{"formula": "CuGe2Sb2As", "sg": "Cm", "xc": "r2SCAN", "volume [Å3/atom]": 25.6}
{"formula": "Co3AlNi2", "sg": "P3m1", "xc": "PET-OMat-S (machine-learned potential)", "ΔHf [eV atom⁻¹]": -0.07}
{"formula": "BaMgAg2Au", "sg": "Imm2", "xc": "HSE06", "mean density of states in a window of roughly ±0.2 eV centred on EF [states/eV per atom]": 0.374}
{"formula": "In2Al5As6Sb", "sg": "R3m", "xc": "PBEsol", "volume [Å3/atom]": 25.1}
{"formula": "lanthanum copper oxytelluride (LaCuOTe)", "sg": "P4/nmm", "xc": "r2SCAN", "volume [Å3/atom]": 20.4}
{"formula": "PdAuCu2", "sg": "R3m", "xc": "EAM (force field)", "bulk modulus [GPa]": 151}
{"formula": "ordered Mg0.25Zn0.75Se0.25Te0.75", "sg": "R3m", "xc": "LDA", "electron effective mass m* [mₑ]": 0.10}
{"formula": "Zr4InC2S", "sg": "P-6m2", "xc": "LDA", "volume [Å3/atom]": 16.2}
{"formula": "Y2CuSn", "sg": "P4/mmm", "case": "constrained to the Y2AgSn lattice", "xc": "GAM", "remark": "doubtful: it relaxed to a cell whose proportions differ from the given one's by over 8%", "mean density of states in a window of roughly ±0.2 eV centred on EF [states/eV per atom]": 0.833, "⟨vF⟩ [10⁵ m/s]": 3.263, "direction-averaged Drude plasma frequency [eV]": 3.459, "ab-plane unscreened plasma frequency [eV]": 3.572, "Drude ħω_p (c-axis component) [eV]": 3.223, "direction-averaged ρλ [10⁻¹⁶ Ω m²]": 17.20}
{"formula": "SnTe", "sg": "Pnma", "case": "-3% biaxial strain in the (100) plane", "xc": "LDA", "remark": "without LO-TO splitting", "top zone-centre optical mode [cm-1]": 132}
{"formula": "IrPtCu6", "sg": "P4/mmm", "xc": "MS-B86bl", "mean density of states in a window of roughly ±0.2 eV centred on EF [states/eV per atom]": 0.666}
{"formula": "LaOsH6", "sg": "R-3m", "xc": "r2SCAN", "magnetic moment [μB per atom]": 0.12}
{"formula": "HgSnBi2", "sg": "I-42d", "xc": "rSCAN", "mean density of states in a window of roughly ±0.4 eV centred on EF [states/eV per atom]": 0.192}
{"formula": "Li2ZrF6", "sg": "P-31m", "xc": "r2SCAN", "highest phonon frequency at q = 0 for the cell used in the calculation [cm-1]": 578.7}
{"formula": "Y3SnSb4", "sg": "Pm-3m", "xc": "vdW-DF2", "mean density of states in a window of roughly ±0.4 eV centred on EF [states/eV per atom]": 0.369, "highest phonon frequency at q = 0 for the cell used in the calculation [cm-1]": 140.7}
{"formula": "K4OBrI", "sg": "I4mm", "xc": "PBEsol", "elastic stiffness coefficient c33 [GPa]": 31.03, "elastic stiffness coefficient c44 [GPa]": 4.60, "Poisson's ratio (Voigt–Reuss–Hill average)": 0.282, "speed of sound (longitudinal, polycrystalline) [km/s]": 3.086, "speed of sound (shear waves, polycrystal) [km/s]": 1.700, "ΘD (elastic) [K]": 177.1}